Q: What does r2SCAN+rVV10 give for the reaction SiH2(g) + Cl* → SiH2Cl* (insertion in a surface bond) at a surface Si atom on Si(110):Cl (surface cell area 1.25 nm²) (remark: includes the strain of a crowded layer)?
A: The Si-Si distance at the transition state (a bond that the reaction forms) is 3.12 Å, the Si-Cl distance at the transition state (a bond that the reaction forms) is 2.37 Å, the Si-Cl distance at the transition state (a bond that the reaction breaks) is 2.11 Å and the lower bound on the transition state's imaginary frequency is 111 cm-1.